First-principles data

r2SCAN gives MnPd2Ag intermetallic [P4/mmm, No. 123] (pressurized to 16 GPa) a magnetic moment of 1.12 μB/atom.